Simulation summary

| crystal | system | method | remark | log10 of the ZPE-corrected reverse rate constant in s⁻¹ at 125 °C | log10 of the ZPE-corrected reverse rate constant in s⁻¹ at 400 °C |
|---|---|---|---|---|---|
| O vacancy adjacent to the Si(001)/SiO2 interface in model 3 | 5.7 Å into the amorphous SiO2 from interface 1, total charge 0, reaction: Si-Si + a free H atom → Si• + H-Si, or a bridge of H | RPBE + transition-state theory with a kT/h prefactor | one path at one site in one model; not checked against measurements | -0.5 | 5.2 |